## Ru(Me-amd)2(CO)2 adsorbed on Ru(10-15) precovered with 5.9 Si per nm², 1.69 nm² cell, Me-amd: N,N'-dimethylacetamidinate
r²SCAN+rVV10//rev-vdW-DF2 results
remark: the same calculation in rev-vdW-DF2 missed its lab check on clean surfaces; an adsorbed state may be short-lived; the clean surface was searched harder than the layer; it binds differently on the clean surface
change in adsorption energy from the clean surface (positive if weaker): 3.28 eV